When Hg2SiSe3S (P1) is calculated with WC (remark: doubtful: it includes the strain energy of another functional's geometry), the energy of mixing from Hg2SiS4 and Hg2SiSe4 in the I-4 structure is 1.881 meV/atom.